Computed values

monoclinic zirconia, substitutional La impurity at the Zr site paired with a H interstitial defect (La_Zr–Hᵢ), charge -1, spin 1/2, about C1 symmetry, nucleus: Zr with 7 O at 2.14 to 2.23 Å and 1 H at 2.37 Å, with the most spin
functional: hybrid DFT (HSE06)
remark: not checked against measurements; this charge is never the stable one
quadrupole coupling eQVzz/h of ⁹¹Zr: -21.3 MHz
field-gradient asymmetry η: 0.39

ordered Hf₀.₅Zr₀.₅O₂ in Pc, #7, substitutional Y impurity at the Zr site (Y_Zr), polar orthorhombic phase, Hf and Zr in alternate (001) planes, charge 0, spin 1/2, about C1 symmetry, nucleus: Zr with 7 O at 1.98 to 2.27 Å, 3.12 Å from the atom with the most spin
functional: r²SCAN on HSE06 geometries
remark: a lower, rearranged state exists
quadrupole coupling eQVzz/h of ⁹¹Zr: 26.1 MHz
net spin on the atom (in its Voronoi cell): -0.006 electrons